## β-Si3N4 (0001) surface with NH2 and NH coverages of 6.0 and 6.0 nm⁻², loaded with 2.7 nm⁻² HCl, one impact of a neutral 50 eV Ar atom, incident along the normal, on a line that passes 1.67 Å from Cl 1.9 Å above the top and 1.51 Å from H 0.5 Å above the top, slab at 0 K
r2SCAN molecular dynamics results
remark: one trajectory, not a mean
greatest recoil energy of any of the slab's N atoms: 5.54 eV
greatest recoil energy of any of the slab's H atoms: 2.90 eV
greatest recoil energy of any of the slab's Cl atoms: 4.90 eV